First-principles data

RPBE run on (10-10)-oriented dhcp Pd surface, 7.1 Å thick film finished: density of states within about 0.2 eV of the Fermi energy = 2.338 states/eV per atom
PBEsol run on ordered Ta0.5Nb0.5C (R-3m, no. 166) finished: density of states within about 0.2 eV of the Fermi energy = 0.357 states/eV per atom
PBEsol run on (010)-oriented PdPtGe2 surface (Pmn21, no. 31), 5.7 Å thick film finished: density of states within about 0.2 eV of the Fermi energy = 0.522 states/eV per atom
PBE run on AuBi2, (111) film, about 8 Å thick, with Sb for the outermost Bi finished: density of states within about 0.2 eV of the Fermi energy = 0.527 states/eV per atom
revPBE run on CsCl-type PdLi (Pm-3m, no. 221) finished: density of states within about 0.2 eV of the Fermi energy = 0.316 states/eV per atom, ⟨v_F⟩ = 7.891 10⁵ m/s
r²SCAN run on (110)-oriented Cu2NbTi surface (P4mm, no. 99), 8.8 Å thick film finished: density of states within about 0.2 eV of the Fermi energy = 0.826 states/eV per atom
PBE+U run on PtCoO2 (R-3m), (11-20) surface, 7.0 Å film finished: density of states within about 0.2 eV of the Fermi energy = 0.310 states/eV per atom
r²SCAN run on NbC, (001)-oriented film, ~11 Å thick, outermost Nb replaced by Mo finished: density of states within about 0.2 eV of the Fermi energy = 0.482 states/eV per atom
WC run on NiAs-type VP (P63/mmc), (10-10) surface, 5.3 Å film finished: density of states within about 0.2 eV of the Fermi energy = 0.964 states/eV per atom
r²SCAN run on CuSnO2 (P4mm, no. 99) finished: density of states within about 0.2 eV of the Fermi energy = 0.372 states/eV per atom, ⟨v_F⟩ = 3.734 10⁵ m/s
PBE run on (110)-oriented alpha-BiLi surface, 7.1 Å thick film (remark: doubtful) finished: density of states within about 0.2 eV of the Fermi energy = 0.501 states/eV per atom
r²SCAN run on Nb2CN (Imm2, no. 44) finished: density of states within about 0.2 eV of the Fermi energy = 0.504 states/eV per atom, ⟨v_F⟩ = 3.520 10⁵ m/s
PBEsol run on Ni2GeSi (P21), (100) surface, 4.6 Å film finished: density of states within about 0.2 eV of the Fermi energy = 0.417 states/eV per atom
PBEsol run on HfTiSi4 (Amm2), (010) surface, 7.2 Å film finished: density of states within about 0.2 eV of the Fermi energy = 0.693 states/eV per atom
r²SCAN run on (100)-oriented NbTa2Ti3C6 surface (C2/m, no. 12), 4.7 Å thick film finished: density of states within about 0.2 eV of the Fermi energy = 0.443 states/eV per atom
PBE run on (10-10)-oriented Ta2NbO6 surface (P-3m1, no. 164), 9.4 Å thick film finished: density of states within about 0.2 eV of the Fermi energy = 0.388 states/eV per atom